Computed values

- 3C-SiC (space group F-43m), Zn on Si's site, 3C polytype, charge 0, spin 1, about C3v symmetry, nucleus: Si with 4 C at 1.84 to 1.90 Å, 3.74 Å from the atom with the most spin, mean of 3 alike: DD-PBE0 on HSE06 geometries (remark: the isotropic part lacks core polarization) ²⁹Si isotropic hf coupling (A_xx + A_yy + A_zz)/3 -1.21 MHz, ²⁹Si dipolar hyperfine coupling T (A∥ = a_iso + 2T) -0.70 MHz